Calculated properties

compound  space group  system  functional  result
Li5Pd6In5  Pmmm  no spin  r2SCAN+rVV10  atomic volume 16.3 A^3/atom
SrAuAl$_3$ intermetallic  No. 107  -  DFT-r2SCAN  magnetization M 0.00 μ_B/atom